Simulation summary

compound & case & theory & remark & result \\
\hline
N2 adsorbed on Mo(110) precovered with 10.7 O per nm² & 1.12 nm² cell & rev-vdW-DF2 & the layer has a lower arrangement that the search missed & nearest surface Mo distance from adsorbate N 2.12 angstrom; d_N–N of the adsorbed species 1.12 angstrom \\
single nitrogen atom adsorbed on the clean β-Mo$_2$N(001) surface & at an adsorbate coverage of 0.69 per square nanometre & rev-vdW-DF2 & the surface is metastable, as it has a lower form & minimum N-Mo distance between adsorbate N and surface Mo 2.11 angstrom \\